Simulation summary

We ran DFT (r2SCAN) on PdGaAl in I4mm and found that its N(E) within ~0.4 eV of E_F is 0.229 states/eV per atom.